Calculated properties

We ran HSE06@PBE on GeO<sub>6</sub>SnZn<sub>2</sub> (R3) and found that its calculated E<sub>g</sub>^dir is 2.872 eV.
We ran HSE06@PBE on AsO<sub>6</sub>PbTa (P312) and found that its calculated E<sub>g</sub>^dir is 2.786 eV.